Calculated properties

the gas-phase ligand exchange ZnCl2 + BH3 → ZnHCl + BH2Cl
functional: CCSD(T)//ωB97X-D3(BJ)
remark: not checked against measurements
reaction enthalpy at 298 K: 18.7 kJ/mol

amorphous In-Ga-Zn oxide (In:Ga:Zn = 4:1:1), O atom (bonded to 4 In; 3.41 Å from the defect) at interstitial H (charge +1; as a hydroxyl; nearest metals In at 2.3 Å, In at 2.6 Å, Zn at 2.6 Å, In at 2.6 Å and In at 2.8 Å)
functional: r2SCAN
remark: not checked against measurements; a learned potential made the glass; without the cell's charged background, about 0.2 eV higher per unit of positive charge; with the core hole its sign may differ
initial-state O 1s binding-energy shift (relative to its element's mean in the defect-free film): -0.16 eV
initial-state O 1s binding-energy shift (relative to the same atom without the defect): 0.30 eV

decomposition of adsorbed CCHCHCH(O)CC to adsorbed CCHCHCHO and adsorbed C2 on the Mo(321) surface
functional: rev-vdW-DF2
remark: not checked against measurements
reaction energy (each species adsorbed separately): -0.50 eV

Mg/Ta co-substituted Pca2₁ HfO$_2$ (Mg on 6.25% of cation sites, Ta on 12.5% of cation sites), fully relaxed, single Hf$_{26}$Ta$_4$Mg$_2$O$_{64}$ SQS
functional: LDA
remark: not checked against measurements
mean optical permittivity: 5.22